Compound  Functional  Remark  Result
single Mo adatom on Cu(111) with 0.25 ML Pb substituted into the top layer  transition-state theory on PBEsol with r²SCAN+rVV10's prefactor  not checked against measurements; the adatom is metastable, as it's lower once it enters or rearranges the surface; functionals disagree on its spin; the added element's arrangement is assumed  surface-diffusion hop rate per path, lowest-barrier direction, 25 °C 2.2 s⁻¹; surface-diffusion hop rate per path, lowest-barrier direction, 100 °C 560 s⁻¹; surface-diffusion hop rate per path, lowest-barrier direction, 250 °C 310000 s⁻¹; surface-diffusion hop rate per path, lowest-barrier direction, 400 °C 1e+07 s⁻¹
single Ru adatom on Mo(110) with 0.25 ML Ir substituted into the top layer  transition-state theory on r²SCAN+rVV10  not checked against measurements; the added element's arrangement is assumed  surface-diffusion hop rate per path, lowest-barrier direction, 25 °C 0.0028 s⁻¹; surface-diffusion hop rate per path, lowest-barrier direction, 100 °C 2.8 s⁻¹; surface-diffusion hop rate per path, lowest-barrier direction, 250 °C 7200 s⁻¹; surface-diffusion hop rate per path, lowest-barrier direction, 400 °C 560000 s⁻¹
isolated Cu adatom on Ru(0001) under 3% biaxial compressive strain  transition-state theory on RPBE with r²SCAN+rVV10's prefactor  not checked against measurements; only a scale, as the barrier is under 3 kT  surface-diffusion hop rate per path, lowest-barrier direction, 100 °C 1.3e+11 s⁻¹; surface-diffusion hop rate per path, lowest-barrier direction, 250 °C 2.7e+11 s⁻¹; surface-diffusion hop rate per path, lowest-barrier direction, 400 °C 4.2e+11 s⁻¹
a single Cu adatom on W(110) with Co in a quarter of its top layer  transition-state theory on r²SCAN+rVV10 with PBEsol's prefactor  not checked against measurements; the added element's arrangement is assumed  surface-diffusion hop rate per path, lowest-barrier direction, 25 °C 26000 s⁻¹; surface-diffusion hop rate per path, lowest-barrier direction, 100 °C 1e+06 s⁻¹; surface-diffusion hop rate per path, lowest-barrier direction, 250 °C 7e+07 s⁻¹; surface-diffusion hop rate per path, lowest-barrier direction, 400 °C 7.3e+08 s⁻¹